DFT results

[HSE06] w-aluminum nitride: separation between the aluminum atom and each of its 3 nearest nitrogen atoms = 1.89 angstrom, stretching force constant between aluminum and each of its 3 nearest nitrogen atoms = 8.8 eV/Å², d(Al–N) for the 4th nearest N atom = 1.90 angstrom, bond-stretching force constant k between Al and its 4th closest N atom = 7.9 eV/Å²